gaseous InH(NH2), name: amidohydridoindium; ωB97X-D3(BJ); In-H distance (center to ligand): 1.751 Å; In-N distance: 2.025 Å; H-In-N angle: 117 degrees
rutile-phase TiO$_2$ doped substitutionally with 2 Al in place of Ti and interstitially with 2 H per 8 formula units, most stable configuration found, fully relaxed cell, P1 symmetry, parent rutile axes a ≤ b, monodomain response at 0 K and fixed strain; DFT-PBEsol (remark: the same calculation in r2SCAN+rVV10 missed its lab check; undoped rutile TiO2 comes out much too soft); permittivity between fields of ±1 MV/cm (along c): 83.7; polarization induced by 1 MV/cm (along c, in the stiffer sense): 7.19 μC/cm²; energy density stored at 1 MV/cm (along c, in the stiffer sense): 3.52 J/cm³; polarization induced by 1 MV/cm (along c, in the softer sense): 7.45 μC/cm²; energy density stored at 1 MV/cm (along c, in the softer sense): 3.70 J/cm³